Calculated properties

Q: What does PBEsol ΔSCF on r²SCAN+rVV10 geometries give for a Zn atom (in C2H5Zn; bonded to C, and to 2 O of the surface) of the adsorbed product of the step O-H* + ZnEt2 → O-ZnEt* + C2H6 on amorphous InGaZnO4 bearing 6.9 OH groups per square nanometer (θ = 0.86 nm⁻²) (remark: its lab check passed, but had no case like this; one small patch, and a learned potential made the glass; the surface is metastable, as it has a lower form; its calibration, in a metal, may not carry over; the product may have lower forms)?
A: The zinc 2p3/2 ionisation energy referred to the adsorbate-free surface's vacuum level after calibration against a single measured line is 1026.78 eV.